Calculated properties

Y<sub>2</sub>FeCo<sub>3</sub> (space group P6<sub>3</sub>/mmc), (10-10) slab, film thickness 13.2 Å by r²SCAN (remark: doubtful: it includes the strain energy of another functional's geometry) → surface energy 1.27 J/m²
CaCu4Zn4 (space group I4/m), (101) surface, 15.1 Å film by GGA-PBEsol → density of states within about 0.2 eV of the Fermi level 0.418 states/eV per atom
cesium tetrahydridoborate (space group F-43m) by HSE06 → volume 16.8 Å³ per atom
Rh3Cu7 (space group C2/m), (110) surface, 14.1 Å film by PET-MAD-S 1.6 (machine-learned potential) → surface energy 2.10 J/m²
Sc<sub>4</sub>Ru<sub>3</sub>Co (space group I4/mmm), (100) slab, film thickness 4.4 Å by GGA-PBEsol → net moment 0.23 μB per atom
BaAuIn<sub>2</sub>Ge (space group I4mm), (100) slab, film thickness 9.3 Å by r²SCAN → calculated band gap 0.00 eV
FeCo<sub>2</sub>Ni (space group R3m), Ga<sub>Ni</sub> defect, 25% Ga-doped by WC → density of states within about 0.4 eV of the Fermi level 1.116 states/eV per atom, spin polarisation near the Fermi level -36.85 %, net spin moment of the cell 22.82 μB, largest spin moment on one atom 2.204 μB
Sr<sub>6</sub>Pt<sub>2</sub>Au (space group P-31m), (11-20) slab, film thickness 11.1 Å by r2SCAN+rVV10 → surface energy 0.71 J/m²
K<sub>2</sub>PdS<sub>2</sub> (space group Immm), (100) slab, film thickness 10.8 Å by r²SCAN → ionization potential 2.90 eV
ordered In<sub>0.8</sub>Ga<sub>0.2</sub>As<sub>0.2</sub>Sb<sub>0.8</sub> (space group Imm2), (010) slab, film thickness 9.0 Å by r²SCAN → surface energy 0.46 J/m²
InGa<sub>2</sub>B<sub>2</sub>P<sub>5</sub> (space group R3m), (11-20) slab, film thickness 5.4 Å by GGA-PBEsol (remark: doubtful: the cells may differ in a second way, such as a distortion that only some of them made, so their differences needn't come from the stated change) → surface energy 0.50 J/m²
NiAs-type magnesium telluride (space group P6<sub>3</sub>/mmc), Ta<sub>Mg</sub> defect, substituted fraction x = 1/36 by PET-OMat-S (machine-learned potential) → substitution energy 2.80 eV
CaMgIn (space group P4/nmm), (100) slab, film thickness 8.9 Å by r²SCAN → surface energy 0.80 J/m²
MoSi2-type Ti<sub>2</sub>Pd (space group I4/mmm), vanadium atom occupying a Ti lattice site, 10% V-doped by GGA-PBEsol (remark: doubtful: the average over energy may be far from the value at the Fermi level itself, and can even change the other way) → density of states within about 0.4 eV of the Fermi level 0.872 states/eV per atom
PtSn<sub>2</sub>Nb<sub>2</sub>S<sub>10</sub> (space group Cm), two-dimensional crystal, thickness 1 layer by r2SCAN+rVV10 → electron affinity 5.76 eV
Hf2ZrW3C6 (space group C2/m), neutral Zr-on-Hf antisite, 24-atom cell by r²SCAN → mean outward shift of the defect site's first shell of neighbours 0.016 Å, largest shift of a host atom 0.019 Å
Mg<sub>4</sub>Sc<sub>3</sub>Ag (space group P4/mmm), (110) slab, film thickness 7.4 Å by SevenNet-l3i5 (machine-learned potential) → surface energy 0.80 J/m²
wolframite-type indium orthovanadate (space group P2/c), Ta<sub>V</sub> defect, substituted fraction x = 1/4 by DD-RSH-CAM → calculated widest gap near the Fermi level 4.443 eV, calculated gap between filled and empty levels 4.443 eV
Ni<sub>2</sub>Si<sub>3</sub> (space group P6<sub>3</sub>/mmc), V<sub>Si</sub><sup>0</sup> defect (6-fold site), calculated in a cell of 40 atoms by LDA → density of states within about 0.4 eV of the Fermi level 0.340 states/eV per atom
Ag<sub>3</sub>Al<sub>5</sub> (space group Cm), (010) slab, film thickness 5.8 Å by LDA → density of states within about 0.2 eV of the Fermi level 0.361 states/eV per atom
GeSi3C3Sn (space group P1), N substituting for C (site 6 of 6), 1 in 12 by r²SCAN → lattice constant a 3.225 Å, lattice constant b 6.112 Å, lattice constant c 11.97 Å, change in volume per atom 1.080 %
Y<sub>4</sub>PtAl<sub>3</sub> (space group Pmm2), Ir<sub>Pt</sub> defect, substituted fraction x = 1/4 by rev-vdW-DF2 → density of states within about 0.4 eV of the Fermi level 0.888 states/eV per atom
Y<sub>2</sub>Pt<sub>6</sub>Si (space group R-3m), (0001) slab, film thickness 17.3 Å by HSE06 → density of states within about 0.2 eV of the Fermi level 0.222 states/eV per atom
ordered Mg<sub>0.5</sub>Zn<sub>1.5</sub>RhSi (space group P3m1), V<sub>Si</sub><sup>0</sup> defect (site 1 of 2), relative to the pure elements, supercell of 32 atoms by PET-OMat-S (machine-learned potential) → defect formation energy 1.78 eV
La<sub>6</sub>Sn<sub>3</sub>O<sub>2</sub> (space group I4/mmm), (101) slab, film thickness 14.3 Å by WC → density of states within about 0.2 eV of the Fermi level 0.759 states/eV per atom
ZrTi<sub>2</sub>N<sub>4</sub> (space group Cmcm) by SCAN+rVV10 → density of states within about 0.4 eV of the Fermi level 0.074 states/eV per atom
MnFe<sub>4</sub> (space group Fmmm), (010) slab, film thickness 7.8 Å by rMS-RPBEl (remark: doubtful) → calculated band gap 0.00 eV
Sr8Ag (space group I4/mmm), (100) surface, 13.7 Å film by r2SCAN+SOC (remark: doubtful: it includes the strain energy of another functional's geometry) → surface energy 0.34 J/m²
AgZn<sub>2</sub>GaS<sub>4</sub>, (100)-cut slab, thickness ≈ 11 Å, indexed as {110} in the underlying tetragonal cell, Se substituted for the outermost S by r²SCAN → electron affinity 4.43 eV
Al2CO (space group P-4m2), neutral C vacancy, 32-atom cell, from the pure elements by SevenNet-l3i5 (machine-learned potential) → defect formation energy 2.04 eV
Zr2TiS6 (space group P-3m1), neutral S vacancy (site 1 of 3), 36-atom cell by LDA (remark: doubtful: the moment doesn't fit the electron count, so bands are partly filled on this k-mesh) → net spin moment of the cell 1.774 μB, largest spin moment on one atom 0.613 μB
MgPb<sub>3</sub>S<sub>4</sub> (space group R-3m), (11-20) slab, film thickness 6.1 Å by GGA-PBEsol → electron affinity 4.37 eV